{"formula": "Al₂Cu", "sg": "#140", "case": "freestanding [110]-oriented nanowire, 0.49 nm in diameter,, 11 atoms per repeat, as Al7Cu4", "xc": "r²SCAN", "fraction of bulk bonds broken in the ideal cut (bond cutoff 3.06 Å) [%]": 48, "fraction of atoms with CN < CN_bulk in the ideal bulk-truncated structure [%]": 100}
{"formula": "Si(111), with one F on each top Si atom", "case": "etch step (*Si)SiF3 + F2(g) → *SiF + SiF4(g) (F2 breaking the last Si-Si back bond; once the site has reacted with 2 F2), 1.15 nm² cell", "xc": "RPBE//r2SCAN+rVV10", "remark": "not checked against measurements; an adsorbed atom starts beneath the surface", "adsorption energy of the reactant in the initial state, negative when bound [eV]": 0.10, "best-site net reaction energy including product desorption, relative to the separated reactants [eV]": -8.19}
{"formula": "atomic F on the Si-terminated C54-TiSi2(111) surface", "case": "axes a < b < c, the most weakly bound atom of an adsorbed layer of 10.3 F atoms/nm² (7 per cell), with the others left on the surface, most stable site", "xc": "rev-vdW-DF2", "remark": "the clean surface is partly reconstructed; the layer reconstructs the surface, and other reconstructions may be lower", "maximum host displacement Δr_max due to all F atoms in the cell [Å]": 1.63, "elastic energy stored in the cell's host lattice by all its fluorine atoms [eV]": 2.96}
{"formula": "amorphous In-Ga-Zn-O (In:Ga:Zn = 2:1:1)", "case": "O atom (neighbours Zn at 1.97 Å (which has 4 O), In at 2.26 Å (5 O), In at 2.26 Å (4 O), In at 2.27 Å (6 O); 3.41 Å from the defect) at an O vacancy (charge +1; the missing O was bonded to 2 In and 1 Ga; nearest metals In at 1.9 Å, Ga at 2.2 Å, In at 2.2 Å, Zn at 3.8 Å and In at 3.9 Å)", "xc": "HSE06 on r2SCAN geometries", "remark": "not checked against measurements; a learned potential made the glass; this form is never the stable one in HSE06", "A_iso(¹⁷O) [MHz]": -26.2, "¹⁷O hyperfine coupling A_xx (smallest-magnitude principal value) [MHz]": -16.6, "oxygen-17 principal hyperfine parameter A of intermediate magnitude [MHz]": -16.6, "¹⁷O hyperfine principal value (largest in magnitude) [MHz]": -45.5}
{"formula": "Cu₂O(100) with 5.6 bridging OH/nm² (model of native copper oxide)", "case": "reaction C2H3O2* + H2O → AcOH + OH* at a full inhibitor layer of acetic acid (bound by AcOH + OH* → C2H3O2* + H2O; 5.6 per nm²), 1.43 nm² cell", "xc": "r2SCAN+rVV10", "remark": "the reference surface relaxed to a lower form", "newly formed O-Cu bond length in the product [Å]": 1.84}
{"formula": "freestanding anatase (I41/amd) TiO₂ (110) slab with 18 cation layers", "case": "bare", "xc": "one-shot HSE06 on r2SCAN+rVV10 orbitals and geometries", "remark": "not checked against measurements; one-shot gaps come out too wide in this compound; the k-mesh can miss a band edge", "χ (bulk CBM, two-surface average) [eV]": 3.94}
{"formula": "clean RuAl(110) slab", "case": "surface Al atom (bonded to 6 Ru and 3 Al, and to O of the adsorbate; level with the adsorbate-free surface's top heavy atom) beside reacted N2O (split into N2 (on Ru) and O (on Al and Ru)), coverage 1.00 per nm²", "xc": "r2SCAN+rVV10", "remark": "other products may be lower", "length of the shortest aluminum–ruthenium bond [Å]": 2.49, "longest Al–Ru bond length [Å]": 2.76, "minimum bond distance r_min(Al–Al) [Å]": 2.84, "Al-Al bond length (max) [Å]": 2.99, "r(Al_surf–O_ads) [Å]": 1.79}
{"formula": "gaseous C6H5Br", "case": "name: bromobenzene", "xc": "binary-encounter-Bethe (BEB) theory on Hartree-Fock orbitals with an ωB97M-V threshold", "remark": "not checked against measurements", "total electron-impact ionization cross section at 10 eV [Å²]": 0.238, "total electron-impact ionization cross section at 12 eV [Å²]": 1.04, "total electron-impact ionization cross section at 15 eV [Å²]": 2.83, "total electron-impact ionization cross section at 20 eV [Å²]": 6.20, "total electron-impact ionization cross section at 30 eV [Å²]": 11.1, "total electron-impact ionization cross section at 50 eV [Å²]": 15.2}
{"formula": "amorphous Si₃N₄ surface with NH₂ and NH densities of 4.3 and 4.3 nm⁻², respectively, bearing Mo(cht)(CO)₂* formed from Mo(cht)(CO)₃ by CO elimination", "case": "reaction Mo(cht)(CO)2* + H2 → Mo(cht)(CO)(H2)* + CO, 1.16 nm² cell", "xc": "HSE06-D3(BJ)//r2SCAN+rVV10", "remark": "not checked against measurements; its edge-sharing tetrahedra may be unusually reactive; one patch of a glass that a learned potential made; the slab has a lower form", "barrier height measured from the adsorbed state [eV]": 2.02, "E_TS relative to the separated reactants [eV]": 1.93, "E(adsorbed products) − E(separated reactants) [eV]": 1.14, "reaction energy between isolated reactants and isolated products [eV]": 1.33, "energy cost of desorbing the volatile by-product [eV]": 0.19}
{"formula": "gas-phase dissociative electron attachment e⁻ + Y(tBu)Cl2 → YCl2⁻ + tBu", "xc": "r2SCAN-D4//ωB97X-D3(BJ)", "remark": "not checked against measurements", "0 K thermochemical limit for the reaction [eV]": 1.13}
{"formula": "amorphous In-Ga-Zn-O (In:Ga:Zn = 2:1:2)", "case": "Zn atom (bonded to 4 O at 1.93 to 2.10 Å), defect-free, quenched sample 2", "xc": "LAK on r2SCAN geometries", "remark": "such values missed their lab check; a learned potential made the glass", "nuclear quadrupole coupling constant C_Q of ⁶⁷Zn [MHz]": -17.1}
{"formula": "surface-hydroxylated m-HfO₂(-111) (2.3 OH_t and 2.3 OH_br per nm²)", "case": "O atom (bonded to C; accepting an H bond from O; one of 2 alike) of intact adsorbed W(CO)6, coverage 0.76 per nm²", "xc": "r2SCAN on r2SCAN+rVV10 geometries", "remark": "a bond of the surface opens", "ground-state QTAIM charge of O [e]": -1.18, "Bader charge on O in the core-hole state, including the charge of the hole [e]": -0.71, "gain in QTAIM electron population of the adsorbate due to the core hole (exaggerates the charge transfer)": 0.15}
{"formula": "tetragonal BaTiO3", "sg": "P4mm", "case": "Zr on Ti's site", "xc": "r2SCAN with HSE06 band edges", "remark": "the perfect host is probably unstable at 0 K", "only stable charge state [e]": 0.00}
{"formula": "bare Mo(110) slab", "case": "reaction Mo(MeCp)(CO)2(NO) → Mo(MeCp)(CO)2(NO)* (between the inhibitors; Mo(MeCp)(CO)2(NO) = dicarbonyl(methylcyclopentadienyl)(nitrosyl)molybdenum) at a full inhibitor layer of butanethiol (bound by BuSH → C4H9S* + ½ H2; 5.9 per nm²), less one molecule per cell,, 1.54 nm² cell, gas at 10 Pa", "xc": "transition-state theory on optB88-vdW//r2SCAN+rVV10", "remark": "not checked against measurements; from a constrained structure, not a true saddle; the inhibitors move aside, over an unknown barrier; the top may be a constrained point on the way into the layer; with estimated vibrations", "common logarithm of the forward reaction rate coefficient (per second, from the adsorbed state) at 250 °C": 0.8}
{"formula": "gaseous SiH2ClI", "case": "name: chloroiodosilane", "xc": "ωB97M-V//ωB97X-D3(BJ)", "ionization energy without geometry relaxation [eV]": 9.90, "ionization energy (adiabatic) [eV]": 9.65}
{"formula": "layered hexagonal Ga₀.₇₅Sc₀.₂₅N doped with 16.7 cat% In, held flat", "case": "stress-free, one quasi-random Ga28Sc12In8N48 cell", "xc": "HSE06 on r2SCAN+rVV10 geometries", "remark": "not checked against measurements", "total energy difference with respect to the wurtzite phase [meV per formula unit]": 255.3}